{"compound": "beta-Si3N4", "space_group": "P6_3/m", "system": "gold replacing silicon (AuSi), net spin 1 μB at charge -2 and 0 μB at charge -3", "method": "hybrid DFT (HSE06)", "ΔQ (-2/-3) [amu^½ Å]": 6.57, "max. atomic displacement, -2/-3 [Å]": 0.43}
{"compound": "α-quartz SiO2", "space_group": "P3221", "system": "interstitial F next to interstitial H, net spin 1 μB at charge +1 and 0 μB at charge 0, in a metastable form at charge 0", "method": "DFT (r2SCAN)", "remark": "one charge would lose its carrier to a band", "ΔQ (+1/0) [amu^½ Å]": 2.31, "max. atomic displacement, +1/0 [Å]": 0.23}